Task: estimate the DFT-HSE06 result for Ba3SrAg4P2As2 (space group Cm) (remark: doubtful: it includes the strain energy of another functional's geometry).
Answer: energy of mixing from Sr2Ag2PAs and Ba2Ag2PAs in the P-6m2 structure 4.095 meV/atom